H interstitial (H_i) near the interface, o-HfO2(100) on a-Al2O3, 6.3 Å into the orthorhombic HfO2 from interface 2, bonded to 1 O at charge +1, bonded to 2 Hf at charge -1; TASK (remark: one site in one model; shallow levels aren't counted; its depth differs with its charge); stable charge state (EF at VBM of orthorhombic HfO2) 1 e; favored charge state at EF = EC of orthorhombic HfO2 -1 e
H interstitial (H_i) near the interface, o-HfO2(100) on a-SiO2, 1.5 Å into the amorphous SiO2 from interface 2, bonded to 1 O at charge +1, bonded to 1 Hf + 1 Si at charge -1; TASK (remark: one site in one model; shallow levels aren't counted; its depth differs with its charge); stable charge state (EF at VBM of orthorhombic HfO2) 1 e; favored charge state at EF = EC of orthorhombic HfO2 -1 e